zinc blende AlN with Ge on 18.8% of the cation sites and compensating vacancies on 6.25% of the cation sites, stress-free, one quasi-random Al36Ge9N48 cell / HSE06 on r2SCAN+rVV10 geometries (remark: not checked against measurements) / E_VBM − E_VBM(wurtzite), aligned at the anions: 0.31 eV / shift of the conduction band minimum from its wurtzite-phase value, referenced to the anions: -0.59 eV